{"formula": "Hf1 N4 Nb1 Ti2", "sg": "Pmm2", "xc": "OFR2", "remark": "doubtful: it includes the strain energy of another functional's geometry", "heat of formation [eV atom⁻¹]": -1.76}
{"formula": "Ge8 Pb3 Si1", "sg": "P1", "xc": "DFT-r2SCAN", "average volume per atom [A^3/atom]": 26.7}
{"formula": "Ag1 Ga2 Li1 S4", "sg": "I-42m", "case": "biaxial ε∥ = -1.2%, (001) plane", "xc": "DFT-HSE06", "a-axis lattice constant [angstrom]": 5.219, "length of lattice vector c [angstrom]": 12.04, "density ρ [g/cm^3]": 3.873, "average nearest-neighbour interatomic distance [angstrom]": 2.338, "shortest Ag–X distance (X in the first shell) [angstrom]": 2.536, "longest Ag bond length in the first coordination shell [angstrom]": 2.536}
{"formula": "Ag1 Ni3", "sg": "Pm-3m", "xc": "r2SCAN+SOC", "net magnetization [μ_B/atom]": 0.43}